First-principles data

NbAsSe5, Ta-for-Nb substitution (TaNb) in a sheet, 1 of 4 replaced
functional: HSE12s
remark: doubtful: the k-mesh, or the interpolation on it, may be too coarse
work function φ: 4.92 eV

monoclinic Au2Ag7Ga2 (110) [C2/m], slab thickness = 4.6 Å
functional: DFT-LDA
work function φ: 4.64 eV

tetragonal Sr2Pd4As3 (100) [I-4m2], slab thickness = 8.5 Å
functional: HSE
work function φ: 3.83 eV

tetragonal HfPt2Cu (100) [I4/mmm], slab thickness = 4.0 Å
functional: GGA-PBEsol
work function φ: 4.79 eV

orthorhombic VWMo2Si8 (010) [Cmm2], slab thickness = 11.7 Å
functional: HSE
work function φ: 4.52 eV

monoclinic CoPt2Ge4 (010) [C2/m], slab thickness = 8.3 Å
functional: r²SCAN
work function φ: 4.59 eV

orthorhombic Ti2Pt3 (010) [Cmcm], slab thickness = 4.7 Å
functional: rev-vdW-DF2
work function φ: 4.71 eV

TiRh2, (010)-oriented film, roughly 12 angstroms thick
functional: DFT-LDA
work function φ: 5.13 eV

Nb2Pt, (101)-oriented film, roughly 12 angstroms thick
functional: GGA-PBEsol
work function φ: 4.40 eV

La2GaAl2Ge [P-6m2], (11-20) surface, 6.5 Å film
functional: GGA-PBEsol
work function φ: 3.78 eV

tetragonal BaAu2Sn2 (100) [P4/nmm], slab thickness = 4.8 Å
functional: DFT-LDA
work function φ: 3.31 eV

InSnBi, (100)-oriented film, roughly 9 angstroms thick
functional: rev-vdW-DF2
work function φ: 4.14 eV

monoclinic Zr2NiCu (100) [P2_1/m], slab thickness = 9.9 Å
functional: r²SCAN
work function φ: 3.87 eV

Sr4ZnIn, (110) film, about 8 Å thick, with Cd for the outermost In
functional: HSE12+SOC
work function φ: 2.71 eV

tetragonal Sr3MgIn2 (110) [P4/mmm], slab thickness = 5.7 Å
functional: HSE
work function φ: 2.64 eV

tetragonal La2Ni4P3 (100) [I-4m2], slab thickness = 3.9 Å
functional: r²SCAN
work function φ: 3.78 eV